HSE run on 2H-aluminum nitride, Hf_Al–Ti_Al pair, charge -1, spin 3/2, about C1 symmetry, nucleus: Al with 4 N at 1.82 to 1.91 Å, 3.12 Å from the atom with the most spin (remark: the ground state is unsure; the isotropic part lacks core polarization) finished: isotropic ²⁷Al hyperfine coupling a = 12.1 MHz, axial ²⁷Al hyperfine coupling b (A∥ = a + 2b) = 0.72 MHz